Task: estimate the r2SCAN result for an In atom (with a share of the trapped electrons; neighbours O at 2.14, 2.16 and 2.18 Å; nearest metal Zn at 2.54 Å; 2.04 Å from the defect) at an O vacancy holding one H (charge -1; as H on metal; the missing O was bonded to 2 In, 1 Ga and 1 Zn; nearest metals Zn at 1.6 Å, In at 2.0 Å, In at 2.7 Å, Ga at 3.3 Å and Zn at 3.4 Å) in low-density a-InGaZnO₄ (ρ = 5.53 g/cm³) (remark: such values missed their lab check, which had only other elements; a learned potential made the glass; metals trap two of the electrons, and in HSE06 such forms are almost never as stable as charge +1; includes a lasting rearrangement of the glass).
Answer: QCC C_Q for In-115 -480 MHz and quadrupole asymmetry parameter η 0.16

Q: What does LAK on r²SCAN geometries give for an In atom (bonded to 6 O; to 5 O without the defect; 2.89 Å from the defect) at interstitial H (charge +1; as a hydroxyl; nearest metals In at 2.4 Å, In at 2.4 Å, In at 2.8 Å, In at 2.9 Å and In at 3.3 Å) in amorphous In2O3 (remark: such values missed their lab check, which had only other elements; a learned potential made the glass; the sign means little, as η is near 1)?
A: The QCC C_Q for In-115 is 179 MHz.